First-principles data

formula  symmetry  case  theory  average volume per atom [Å³ per atom]
CdYRbN2  P222, orthorhombic  under biaxial strain of -1.2% in the (100) plane  DFT-PBEsol  23.6